Simulation summary

Compound & Space group & Theory & Calculated band gap [eV] \\
\hline
tetragonal Pt2 Sb2 Sc1 Y1 & P$\bar{4}$m2 & DFT (LDA) & 0.63 \\